| Compound | System | Theory | Remark | Adsorption energy (negative if bound) [eV] |
|---|---|---|---|---|
| acetic acid adsorbed on α-cristobalite SiO2(101) with 4.9 Si-CH3 per nm² | associative (non-dissociative) adsorption at 0.61 nm⁻² | RPA+rSE@PBEsol//r2SCAN+rVV10 | not checked against measurements | -0.48 |
| SiH2 on hydroxylated monoclinic HfO2(-111) with 2.3 terminal and 2.3 bridging OH per nm² | associative (non-dissociative) adsorption at 0.76 nm⁻² | r2SCAN+rVV10 | not checked against measurements | -2.65 |